Calculated properties

Crystal; Symmetry; System; Method; Remark; Top optical phonon [cm-1]
TaTiCN; P3m1; -; PET-OMAD-S (machine-learned potential); without LO-TO splitting; 628
cubic CsPbF3; Pm-3m; -1.5% biaxial strain in the (001) plane; MACE-MPA-0 (machine-learned potential); without LO-TO splitting; 181
Ti3SiSe8; C2/m; -; SevenNet-0 (machine-learned potential); without LO-TO splitting; 360
Zn2SSe; P3m1; -; DFT (PBE); without LO-TO splitting; 285